DFT results

ωB97M-V//ωB97X-D3(BJ) run on gaseous IrH2Cl, name: chlorodihydridoiridium finished: Ir-centred 5d character of the orbital holding the additional electron in the structurally relaxed anion = 86 %, Cl-centred 3p character of the orbital holding the additional electron in the structurally relaxed anion = 12 %, RMS orbital radius of the additional electron in the relaxed negative ion = 1.4 Å
ωB97M-V//ωB97X-D3(BJ) run on gaseous IrF(NH2), name: amidofluoroiridium finished: Ir-centred 5d character of the orbital holding the additional electron in the structurally relaxed anion = 96 %, RMS orbital radius of the additional electron in the relaxed negative ion = 1.1 Å
ωB97M-V//ωB97X-D3(BJ) run on gaseous IrI(CO)2, name: dicarbonyliodoiridium finished: Ir-centred 5d character of the orbital holding the additional electron in the structurally relaxed anion = 38 %, C-centred 2p character of the orbital holding the additional electron in the structurally relaxed anion = 18 %, C-centred 2s character of the orbital holding the additional electron in the structurally relaxed anion = 15 %, I-centred 5p character of the orbital holding the additional electron in the structurally relaxed anion = 11 %, O-centred 2p character of the orbital holding the additional electron in the structurally relaxed anion = 8 %, proportion of the added electron's orbital lying outside the occupied shells of the free atoms at the optimized anion geometry = 10 %
ωB97M-V//ωB97X-D3(BJ) run on gaseous IrCp(SMe2), name: (cyclopentadienyl)(dimethyl sulfide)iridium finished: Ir-centred 5d character of the orbital holding the additional electron in the structurally relaxed anion = 47 %, C-centred 2p character of the orbital holding the additional electron in the structurally relaxed anion = 26 %, Ir-centred 6s character of the orbital holding the additional electron in the structurally relaxed anion = 10 %, S-centred 3p character of the orbital holding the additional electron in the structurally relaxed anion = 6 %, proportion of the added electron's orbital lying outside the occupied shells of the free atoms at the optimized anion geometry = 7 %, RMS orbital radius of the additional electron in the relaxed negative ion = 2.0 Å
ωB97M-V//ωB97X-D3(BJ) run on gaseous Ir(Me-amd)(C2H4)2, name: (N,N'-dimethylacetamidinato)bis(ethylene)iridium finished: Ir-centred 5d character of the orbital holding the additional electron in the structurally relaxed anion = 63 %, N-centred 2p character of the orbital holding the additional electron in the structurally relaxed anion = 13 %, Ir-centred 6s character of the orbital holding the additional electron in the structurally relaxed anion = 8 %, N-centred 2s character of the orbital holding the additional electron in the structurally relaxed anion = 5 %, C-centred 2p character of the orbital holding the additional electron in the structurally relaxed anion = 5 %, proportion of the added electron's orbital lying outside the occupied shells of the free atoms at the optimized anion geometry = 4 %
ωB97M-V//ωB97X-D3(BJ) run on gaseous Ir(Me-amd)(C2H4), name: (N,N'-dimethylacetamidinato)(ethylene)iridium finished: Ir-centred 5d character of the orbital holding the additional electron in the structurally relaxed anion = 69 %, Ir-centred 6s character of the orbital holding the additional electron in the structurally relaxed anion = 23 %, C-centred 2p character of the orbital holding the additional electron in the structurally relaxed anion = 6 %, RMS orbital radius of the additional electron in the relaxed negative ion = 1.5 Å
ωB97M-V//ωB97X-D3(BJ) run on gaseous IrI2, name: iridium diiodide finished: Ir-centred 5d character of the orbital holding the additional electron in the structurally relaxed anion = 88 %, I-centred 5p character of the orbital holding the additional electron in the structurally relaxed anion = 11 %, RMS orbital radius of the additional electron in the relaxed negative ion = 1.5 Å
ωB97M-V//ωB97X-D3(BJ) run on gaseous IrMeF2, name: difluoro(methyl)iridium finished: Ir-centred 5d character of the orbital holding the additional electron in the structurally relaxed anion = 80 %, F-centred 2p character of the orbital holding the additional electron in the structurally relaxed anion = 13 %, RMS orbital radius of the additional electron in the relaxed negative ion = 1.3 Å